| compound | symmetry | theory | result |
|---|---|---|---|
| MgPb₂ZnSe₄ | No. 82 | PET-OMat-S (machine-learned potential) | elastic constant C11 49.69 GPa; elastic constant C12 36.52 GPa; elastic constant C13 33.35 GPa; elastic constant C33 39.55 GPa; elastic constant C44 6.11 GPa |
| Ca2Ir4CdSi3 | P-4m2 | AM05 | density of states within about 0.2 eV of the Fermi level 0.326 states/eV per atom |